Computed values

According to ωB97X-D3(BJ), gaseous LuOCl⁻ (doublet, anion of: chlorooxolutetium) has a zero-point vibrational energy (ZPVE) of 0.074 eV.
According to ωB97X-D3(BJ), gaseous SiClBrI2⁻ (doublet, anion of: bromochlorodiiodosilane) has a zero-point vibrational energy (ZPVE) of 0.111 eV, a min. harmonic vib. freq. of 48 cm⁻¹ and a highest harmonic vibrational frequency of 490 cm⁻¹.
At the ωB97X-D3(BJ) level, gaseous AlPhCl⁻ (singlet, anion of: chloro(phenyl)aluminium) shows a zero-point vibrational energy (ZPVE) of 2.488 eV.
According to ωB97X-D3(BJ), gaseous TaCl2(OEt) (name: dichloro(ethoxo)tantalum) has a zero-point vibrational energy (ZPVE) of 1.986 eV.
According to ωB97X-D3(BJ), gaseous TaPhF4⁺ (doublet, cation of: tetrafluoro(phenyl)tantalum) has a zero-point vibrational energy (ZPVE) of 2.661 eV.
According to ωB97X-D3(BJ), gaseous YI (name: yttrium monoiodide) has a zero-point vibrational energy (ZPVE) of 0.015 eV and a harmonic frequency ω_e of 246 cm⁻¹.
At the ωB97X-D3(BJ) level, gaseous ReO3(NH2)⁻ (doublet, anion of: amidotrioxorhenium) shows a zero-point vibrational energy (ZPVE) of 0.934 eV, a min. harmonic vib. freq. of 140 cm⁻¹ and a highest harmonic vibrational frequency of 3701 cm⁻¹.
At the ωB97X-D3(BJ) level, gaseous Ir(SiH3)(CO)3 (name: tricarbonyl(silyl)iridium) shows a zero-point vibrational energy (ZPVE) of 1.371 eV.